Simulation summary

formula; symmetry; functional; high-frequency edge of the phonon DOS [cm⁻¹]; maximum ω_LO(Γ) [cm⁻¹]; average phonon frequency [cm⁻¹]; Θ_D from the first moment of the phonon DOS [K]; max. phononic bandgap width [cm⁻¹]; phonon zero-point energy E_ZP [meV atom⁻¹]
Sr2WN3; P-1; r²SCAN; 914; 912; 303; 581; 126; 56.3